Simulation summary

## BaC2 (C2/m)
HSE06 results
mean Ba-site bond distance (CN = 9): 3.100 angstrom